First-principles data

compound; system; method; ground-state Bader charge of Cu [e]; Bader charge of Cu with the core hole (hole charge included) [e]; CLS_max − CLS_min for Cu 2p3/2 over like atoms (initial state) [eV]
bare Cu(111); "surface Cu atom (bonded to 9 Cu, and to Cl of the adsorbate; 0.1 Å above the adsorbate-free surface's top heavy atom; one of 3 alike) beside intact adsorbed TaCl5, coverage 1.14 per nm²"; r2SCAN on r2SCAN+rVV10 geometries; 0.11; 0.62; 0.11